Formula & Space group & Functional & Remark & Formation energy [eV/atom] \\
\hline
InNi$_2$ZrMg & Cmmm & r2SCAN & - & -0.3 \\
BiSnSbTe$_4$ & R3m & LDA & - & -0.2 \\
Sc6Al3InN10 & Amm2 & r2SCAN & - & -1.6 \\
GaInZnTe$_4$ & I-4 & SevenNet-l3i5 (machine-learned potential) & - & -0.4 \\
ordered Mg$_{0.5}$Cd$_{0.25}$Zn$_{0.25}$S & P3m1 & SevenNet-0+D3(BJ) (machine-learned potential) & - & -1.1 \\
ordered ZnSe$_{0.2}$Te$_{0.8}$ & Imm2 & PBEsol & - & -0.4 \\
Ga$_5$InPSb$_5$ & Pmm2 & MS2 & doubtful: it includes the strain energy of another functional's geometry & -0.1 \\
TaWS3Se & C2/m & MACE-MPA-0 (machine-learned potential) & doubtful: it includes the strain energy of another functional's geometry & -0.8 \\